- surface reaction BO(ads) → B(ads) + O(ads) on Ru(0001): r2SCAN+rVV10//rev-vdW-DF2 (remark: not checked against measurements) reaction energy (each species adsorbed separately) 0.24 eV
- the reaction NHNH* → NHN* + H* on Mo(110): r2SCAN+rVV10//rev-vdW-DF2 (remark: not checked against measurements) reaction energy (each species adsorbed separately) -0.55 eV